Crystal, Symmetry, System, Theory, Remark, Result
"a-SiCN:H (39 at.% H, Si36N22C28H54)", -, "one triplet O2 molecule, diffusion bottleneck in a single cell, its center 1.9 Å from the closest atom of the guest-free glass, closest contact d(O–H) = 2.30 Å", r2SCAN on r2SCAN+rVV10 geometries, not checked against measurements; the glass is a bond-switching model; the search can miss sites where the gas takes an electron or reacts, "gas permeation barrier, taken as the maximum insertion energy along the easiest path through the glass with respect to the free gas 0.21 eV; activation energy for diffusion, from the most stable site to the top of the easiest path through the glass 0.30 eV"
amorphous SiO2 surface bearing 4.1 OH groups per nm², -, "reaction [C2H2O2]H* + RuO4 → [C2H2O2]ORuO2(OH)* at a full inhibitor layer of acetic acid (bound by AcOH + OH* → C2H3O2* + H2O; 3.4 per nm²), 1.45 nm² supercell, gas pressure 10 Pa", transition-state theory on r2SCAN+rVV10, not checked against measurements; one patch of a glass that a learned potential made; the slab has a lower form; with estimated vibrations, Arrhenius activation energy referenced to the adsorbed state at 250 °C 1.26 eV; log10 of the prefactor of the reaction from the adsorbed state in s⁻¹ at 250 °C 11.3; base-10 logarithm of the unimolecular rate constant from the adsorbed state in s⁻¹ at 250 °C -0.9; log10 of the reverse rate constant in s⁻¹ at 250 °C -5.8; log10 of the reactive sticking coefficient at 250 °C -11.6
an isolated pair of neutral Ag and In atoms, -, "lowest electronic state found, relative to the separate atoms", scalar-relativistic Hartree-Fock, not checked against measurements, potential energy of interaction with the atoms 0.8 Å apart 646.7 eV; potential energy of interaction with the atoms 0.9 Å apart 408.7 eV; potential energy of interaction with the atoms 1 Å apart 264.9 eV; potential energy of interaction with the atoms 1.1 Å apart 174.7 eV; potential energy of interaction with the atoms 1.2 Å apart 116.2 eV; potential energy of interaction with the atoms 1.3 Å apart 76.04 eV
GaN, -, "Gd_Ga defect, charge q = 0, n_def = 1×10²⁰ cm⁻³", HSE06 (partly with r2SCAN force constants) + T-matrix and Boltzmann transport, "the same calculation in r2SCAN missed its lab check; from a small supercell, whose images affect the defect strongly", mean phonon-defect scattering rate at 1 THz (force-constant perturbation only) 0.18 ns⁻¹; mean phonon-defect scattering rate at 1.5 THz (force-constant perturbation only) 1.0 ns⁻¹; mean phonon-defect scattering rate at 2 THz (force-constant perturbation only) 3.8 ns⁻¹; mean phonon-defect scattering rate at 3 THz (force-constant perturbation only) 46 ns⁻¹; mean phonon-defect scattering rate at 4 THz (force-constant perturbation only) 95 ns⁻¹; mean phonon-defect scattering rate at 6 THz (force-constant perturbation only) 25 ns⁻¹
zinc-blende SiGe, F-43m, "B on Ge's site next to interstitial H, an ordered alloy, charge -1, spin 1/2, about C3v symmetry, nucleus: Si with 1 H at 1.75 Å and 3 Ge at 2.37 Å, with the most spin", PBEsol on HSE06 geometries, this charge is never the stable one; probably depends on the cell's size, atomic spin population (Voronoi partitioning) 0.165 electrons
Sr3Ti2O7 in the Ruddlesden-Popper structure with lanthanum and sodium dopants on strontium sites (1 La and 1 Na in 2 formula units), -, "stress-free P1 structure, lowest-energy arrangement identified", r2SCAN+rVV10, not checked against measurements, effective co-ordination number of lanthanum 11.2; maximum displacement of lanthanum atoms from their ideal sites 0.07 Å; average bond length at the Na sites 2.674 Å; shortest Na–ligand distance 2.480 Å; effective co-ordination number of sodium 8.4; maximum displacement of sodium atoms from their ideal sites 0.08 Å
"freestanding (010)-oriented ZrO2 thin film 6 cation layers thick, cut from the ferroelectric orthorhombic Pca2_1 phase", -, "polar axis ∥ c, biaxial strain ε = -1.5%, uncapped", HSE06 on r2SCAN+rVV10 geometries, this method missed its lab check; the k-mesh can miss a band edge, mean bulk-based ionization potential (IP) of the top and bottom surfaces 8.29 eV
initially bare AlN(10-10) surface at HF coverage of 2.2 nm⁻², -, surface unit cell of 0.93 nm², HSE06//r2SCAN+rVV10, -, VBM of the upper half of the slab vs. vacuum -7.17 eV; LUMO energy of the top half of the slab with respect to the vacuum level -2.68 eV
isolated neutral Sc–Os diatomic system, -, "lowest state found, impact parameter b = 0, vs. Ecm", scalar-relativistic r2SCAN, "not checked against measurements; lacks spin-orbit coupling, which matters here", minimum internuclear distance at a collision energy of 1 eV 1.573 Å; minimum internuclear distance at a collision energy of 3 eV 1.526 Å; minimum internuclear distance at a collision energy of 10 eV 1.419 Å; minimum internuclear distance at a collision energy of 30 eV 1.266 Å; minimum internuclear distance at a collision energy of 100 eV 1.050 Å
"H2S adsorbed on hydroxylated bixbyite In2O3(111), with 3.4 bridging OH per nm²", -, "coverage 0.56 per nm², intact", r2SCAN+rVV10, "not checked against measurements; at best metastable, as a reacted form is lower in r2SCAN+rVV10", ΔE_ads (negative means binding) -0.62 eV
dissociation of adsorbed SiHN(CH3)2 into adsorbed N(CH3)2 and SiH on the Si-terminated Mo3Si(110) surface, -, -, rev-vdW-DF2, -, "breaking N-Si bond distance at the TS 2.80 Å; magnitude of the imaginary frequency at the transition state in the rigid-slab approximation 119 1/cm; Q_ads^TS (Bader, net) -0.75 e; E_ZPE(TS) − E_ZPE(IS) -0.07 eV"
Si3N4, -, "N recoil, β-Si3N4, site off the C3 axes, CN = 3 (Si), 182-atom cell, T = 0 K, E_PKA = 29.7 eV, initial velocity ∥ [-0.5 1 -0.5 -0.02], 62° from a PKA→neighbor bond, impact parameter b = 0.0 Å to N at 4.8 Å along the path, one MD run", r2SCAN meta-GGA, not checked against measurements, E_stored (relaxed defect configuration) 10.05 eV